First-principles data

Crystal	Space group	Case	Functional	Electronic density of states near the Fermi level (within about 0.4 eV) [states/eV per atom]
Mo2TiWS8	Pmm2, #25	Sc incorporated on the Mo sublattice (site 2 of 2), 1 out of 4	HSE06+D3(BJ)	0.162